Compound  Symmetry  System  Theory  Remark  Result
TaMnRuAl  F-43m  Cu incorporated on the Mn sublattice, 25% Cu-doped  GGA-PBEsol  -  total spin moment ms of the cell 0.001 μ_B; maximum site-projected spin moment 0.000 μ_B
HfMoSi  Pnma  (010) face, 6.9 Å thick film  GGA-PBEsol  -  vacuum work function 4.02 eV
Cs2CdPbF6  Fm-3m  neutral Cs vacancy, 40-atom cell, from the pure elements  r2SCAN meta-GGA  doubtful: it includes the strain energy of another functional's geometry  ΔEf 4.96 eV
GaAlNP  P3m1  -  HSE06 hybrid DFT  -  calculated energy separation between the highest filled and lowest empty states 0.102 eV
SiGe  Cm  -  GGA-PBE  -  lattice parameter a 13.17 angstrom; cell length b 3.970 angstrom; unit cell dimension c 9.716 angstrom
PbSiGe2  R3m  P substituting for Ge (next to 1 Pb and 3 Si), 1 in 14  GGA-PBEsol  doubtful: it includes the strain energy of another functional's geometry  ΔE_sub 0.59 eV
Ni (nickel)  -  (111) face, 6.0 Å thick film  GGA-PBEsol  -  avg. NN distance rNN 2.429 angstrom; vertical distance between the film's topmost and bottommost nuclei 3.947 angstrom; shortest interatomic distance 2.429 angstrom
GaAl2PAs2  Imm2  neutral As vacancy, supercell size: 30 atoms  GGA-PBE  doubtful: the moment doesn't fit the electron count, so bands are partly filled on this k-mesh  total spin moment ms of the cell 0.777 μ_B; maximum site-projected spin moment 0.138 μ_B